Calculated properties

Q: What does r²SCAN give for Nb₃ZnC in Cmcm?
A: The elastic constant (C11) is 269 GPa, the elastic constant (C12) is 179 GPa, the elastic constant (C13) is 162 GPa, the elastic constant (C22) is 280 GPa, the elastic constant (C23) is 108 GPa and the elastic constant (C33) is 334 GPa.

Q: What does r²SCAN give for Ba2Zn3InGa4 in P-4m2?
A: The elastic constant (C11) is 94.3 GPa, the elastic constant (C12) is 19.9 GPa, the elastic constant (C13) is 38.9 GPa, the elastic constant (C33) is 84.1 GPa, the elastic constant (C44) is 44.9 GPa and the elastic constant (C66) is 30.7 GPa.